Crystal; System; Theory; Remark; Bond length As-Ga [Å]; Shortest bond length As-O (to the adsorbate) [Å]; Longest bond length As-O (to the adsorbate) [Å]
bare GaAs(110); "surface As atom (bonded to Ga, and to 2 O of the adsorbate; 1.4 Å above the adsorbate-free surface's top heavy atom) beside reacted O3 (split into O2 (on As and Ga) and O (on Ga)), coverage 0.74 per nm²"; r2SCAN+rVV10; other products may be lower; 2.53; 1.87; 1.89